Calculated properties

When the Al$_{\mathrm{C}}$–Ge$_{\mathrm{C}}$ complex in cubic diamond (carbon) (net charge +1 e) is calculated with r²SCAN (remark: such values missed their lab check; one k-point can split like atoms by about 0.3 eV), the initial-state C 1s binding-energy shift from the perfect crystal (mean over 3 atoms 1.8 Å from the defect's centre) is -0.19 eV, the initial-state C 1s binding-energy shift from the perfect crystal (mean over 3 atoms 2.5 Å from the defect's centre) is -0.39 eV, the initial-state C 1s binding-energy shift from the perfect crystal (mean over 3 atoms 2.7 Å from the defect's centre) is 2.01 eV, the initial-state C 1s binding-energy shift from the perfect crystal (mean over 2 atoms 3.0 Å from the defect's centre) is 0.50 eV, the initial-state C 1s binding-energy shift from the perfect crystal (mean over 3 atoms 3.1 Å from the defect's centre) is 1.80 eV and the initial-state C 1s binding-energy shift from the perfect crystal (mean over 2 atoms 4.0 Å from the defect's centre) is 1.00 eV.